Simulation summary

Calculations on Ga$_{7}$AlP$_{3}$As$_{5}$ [Pm] (under biaxial strain of -2% in the (001) plane) with HSE06@PBE yield a calculated electronic band gap of 1.75 eV.